First-principles data

At the r²SCAN+rVV10 level, BaCaCuAl in R3m shows an interband ε2 (3 eV) of 3.2 and an interband ε2 (5 eV) of 3.9.

According to r2SCAN meta-GGA, SrMgGa2Si in Imm2 has an interband ε2 (0.5 eV) of 39, an interband ε2 (0.75 eV) of 26, an interband ε2 (1 eV) of 18, an interband ε2 (1.25 eV) of 21, an interband ε2 (1.5 eV) of 21 and an interband ε2 (2 eV) of 22.

According to r2SCAN meta-GGA, La7Y in Fm-3m has an interband ε2 (0.5 eV) of 107, an interband ε2 (0.75 eV) of 72, an interband ε2 (1 eV) of 58, an interband ε2 (1.25 eV) of 42, an interband ε2 (1.5 eV) of 30 and an interband ε2 (2 eV) of 21.

At the r2SCAN meta-GGA level, Na$_3$B$_{20}$ in Cmmm shows an interband ε2 (3 eV) of 0.60 and an interband ε2 (5 eV) of 9.0.

At the r2SCAN meta-GGA level, YMgIr in Pnma shows an interband ε2 (3 eV) of 15 and an interband ε2 (5 eV) of 5.6.

According to r²SCAN+rVV10, Pd$_2$TiTe$_3$ in P2$_1$/m has an interband ε2 (3 eV) of 11 and an interband ε2 (5 eV) of 6.4.

At the r2SCAN meta-GGA level, La$_2$Ru$_3$RhSi$_4$ in P$\bar{4}$m2 shows an interband ε2 (3 eV) of 10 and an interband ε2 (5 eV) of 9.8.

According to r2SCAN meta-GGA, CaLaPd$_2$Ge$_4$ in Amm2 has an interband ε2 (3 eV) of 11 and an interband ε2 (5 eV) of 7.8.